{"compound": "Mo2LiS4F", "space_group": "P-3m1", "method": "r2SCAN+rVV10", "elastic shear modulus [GPa]": 35, "E-modulus [GPa]": 87}
{"compound": "LiOCN", "space_group": "Cm", "method": "PBE", "elastic shear modulus [GPa]": 11, "E-modulus [GPa]": 28}